Task: estimate the LDA result for Sn substituting for Ga in GaAlN2 (Pmn21) (1 in 8) (remark: doubtful: it includes the strain energy of another functional's geometry).
Answer: energy of substitution 3.59 eV